Computed values

Crystal	Symmetry	Case	Theory	Remark	Result
Mg2Ir2Si	P4/mbm	V_Mg^{0}, vs. pure elements, 40 atoms/cell	PET-MAD-S 1.6 (machine-learned potential)	-	formation energy 1.99 eV
CaY2AlO	P4/mmm	-	HISS	-	density of states within about 0.4 eV of the Fermi level 0.373 states/eV per atom
Sc2W2C3	C2/m	(001) surface, 10.3 Å film	DFT (PBEsol)	-	density of states within about 0.2 eV of the Fermi level 0.618 states/eV per atom
Zn5In2Se8	I-4m2	-	hybrid DFT (HSE06)	-	lattice constant a 8.102 Å; lattice constant c 11.50 Å; density 5.227 g/cm³; mean distance to the nearest neighbour 2.466 Å; mean distance from Se to its 3 nearest neighbours 2.498 Å
LaRhAsF(1 0 1)	P4/nmm	3.6 Å thick	hybrid DFT (HSE06)	doubtful: it includes the strain energy of another functional's geometry	surface energy 0.83 J/m²
ZrSn4S2Se8	P3m1	neutral Se vacancy (site 5 of 8), 45-atom cell, from the pure elements	PET-MAD-S 1.6 (machine-learned potential)	doubtful: it includes the strain energy of another functional's geometry	formation energy 1.31 eV
Hf6MnZn5	Immm	(001) surface, 13.7 Å film	r²SCAN+rVV10	-	surface energy 2.15 J/m²
CaCu4Zn4	I4/m	(101) surface, 3.8 Å film	DFT (LDA)	doubtful: it includes the strain energy of another functional's geometry	surface energy 1.27 J/m²
Hf3Pd2Al3	P-62m	-	DFT (PBEsol)	-	volume 18.0 Å³ per atom
ordered Mg1.5Cd0.5SnO4	C2/m	V_O^{0} (next to 1 Cd, 1 Mg and 2 Sn), vs. pure elements, 28 atoms/cell	hybrid DFT (HSE06)	doubtful: it includes the strain energy of another functional's geometry	formation energy 4.54 eV
1T-NbS2	P-3m1	Br substituting for S, 1 in 18	HSE06+D3(BJ)	-	density of states within about 0.4 eV of the Fermi level 0.283 states/eV per atom
TiNbV4	F-43m	Ta substituting for Nb, 1 in 4	hybrid DFT (HSE06)	-	substitution energy -0.24 eV
Sc5GaTe4	I4/m	V_Te^{0}, simulation box of 30 atoms	DFT (r2SCAN)	-	mean outward shift of the defect site's first shell of neighbours -0.055 Å; largest shift of a host atom 0.099 Å
Ga4VO8	C2/m	Sn substituting for Ga (4-fold site), 1 in 8	DFT (PBEsol)	-	net spin moment of the cell 2.944 μB; largest spin moment on one atom 1.141 μB
Pt5Ni	Pm	-	DFT (PBEsol)	-	lattice constant a 2.713 Å; lattice constant b 4.564 Å; lattice constant c 7.148 Å; density 19.76 g/cm³; mean distance to the nearest neighbour 2.654 Å; mean distance from Ni to its 12 nearest neighbours 2.706 Å
CaRhAl5	P4/mmm	Cd substituting for Al (12-fold site), 1 in 20	DFT (PBEsol)	-	density of states within about 0.4 eV of the Fermi level 0.368 states/eV per atom